First-principles data

formula & theory & distance to the nearest W atom (at the easiest hop's saddle) [Å] & height above the clean surface's outermost atom (at the easiest hop's saddle) [Å] & Bader charge (at the easiest hop's saddle) [e] & magnitude of its Hirshfeld spin moment (at the easiest hop's saddle) [μB] \\
\hline
single Mn atom adsorbed on the W(110) surface at a biaxial tensile strain of 1.5% & r2SCAN+rVV10 & 2.58 & 2.12 & 0.31 & 4.36 \\